First-principles data

Within PBE0-D3(BJ)//ωB97X-D3(BJ), the gas-phase dissociative ionization e⁻ + GaBr3(PMe3) → GaBr2(PMe3)⁺ + Br + 2 e⁻ (remark: not checked against measurements) is found to have a thermodynamic threshold energy at 0 K of 9.75 eV. dissociative electron ionisation of an isolated NiFCl molecule giving neutral NiCl, F⁺ and 2 outgoing electrons was studied in B2GP-PLYP-D3(BJ)//ωB97X-D3(BJ) (remark: not checked against measurements; spin-contaminated; an electronic state is unsure), where its thermodynamic threshold energy at 0 K equals 22.60 eV. Within PBE0-D3(BJ)//ωB97X-D3(BJ), dissociative electron ionisation of an isolated CF3CF2CHF2 molecule into C2F5⁺, neutral CHF2 and 2 outgoing electrons (parent molecule: 1,1,1,2,2,3,3-heptafluoropropane) is found to have a thermodynamic threshold energy at 0 K of 12.95 eV. the gas-phase dissociative electron attachment e⁻ + RhCl2(OH) → RhCl2⁻ + OH was studied in ωB97M-V//ωB97X-D3(BJ) (remark: not checked against measurements; a ground state's spin is unsure), where its thermodynamic threshold energy at 0 K equals -1.29 eV. dissociative ionization of gaseous TaF5(AsH3) by electron impact to give TaF5 + AsH3⁺ + 2 e⁻ was studied in PBE0-D3(BJ)//ωB97X-D3(BJ) (remark: not checked against measurements), where its thermodynamic threshold energy at 0 K equals 10.14 eV. Within ωB97M-V//ωB97X-D3(BJ), the gas-phase dissociative electron attachment e⁻ + SiH3(NEtMe) → SiH2(NEtMe)⁻ + H (remark: not checked against measurements) is found to have a thermodynamic threshold energy at 0 K of 2.61 eV. the dissociative attachment of a free electron to LaCl2(NCO) (gas phase, products LaCl(NCO)⁻ and Cl) was studied in PBE0-D3(BJ)//ωB97X-D3(BJ) (remark: not checked against measurements), where its thermodynamic threshold energy at 0 K equals 4.04 eV. the gas-phase dissociative electron attachment e⁻ + Me2CO → CH3C(O)CH2 + H⁻ (parent molecule: acetone) was studied in B2GP-PLYP-D3(BJ)//ωB97X-D3(BJ) (remark: not checked against measurements), where its thermodynamic threshold energy at 0 K equals 3.53 eV. Within r²SCAN-D4//ωB97X-D3(BJ), the gas-phase dissociative electron attachment e⁻ + AsH2(iPr) → AsH(iPr) + H⁻ (remark: not checked against measurements) is found to have a thermodynamic threshold energy at 0 K of 2.34 eV. the gas-phase dissociative ionization e⁻ + Zn(OH)(iPr-amd) → Zn(OH)⁺ + iPr-amd + 2 e⁻ (iPr-amd: N,N'-diisopropylacetamidinato) was studied in ωB97M-V//ωB97X-D3(BJ) (remark: not checked against measurements), where its thermodynamic threshold energy at 0 K equals 12.37 eV. Within B2GP-PLYP-D3(BJ)//ωB97X-D3(BJ), Br-atom loss on electron ionization of gaseous RuCl3Br (products: RuCl3⁺ + Br + 2 e⁻) (remark: not checked against measurements; a ground state's spin is unsure) is found to have a thermodynamic threshold energy at 0 K of 11.53 eV. H-atom loss on electron ionization of gaseous SiHBr2 (products: SiBr2⁺ + H + 2 e⁻) was studied in ωB97M-V//ωB97X-D3(BJ) (remark: not checked against measurements), where its thermodynamic threshold energy at 0 K equals 11.16 eV.